Computed values

substitutional nitrogen impurity (N_O) in amorphous InGaZnO4 prepared by melt quenching at 270 K/ps, at the oxygen site bound to gallium at 1.83 and 1.99 Å and to indium at 2.21 and 2.45 Å prior to defect formation | DFT (r2SCAN) (remark: a learned potential made the glass; not checked against measurements, and a related check on crystals missed; a single hole may be bound too weakly; one site in one model; may include the glass's own relaxation) | transition level below conduction band (+1/0) 0.91 eV | transition level below conduction band (0/-1) 0.89 eV | transition level above valence band (+1/0) 0.27 eV | transition level above valence band (0/-1) 0.29 eV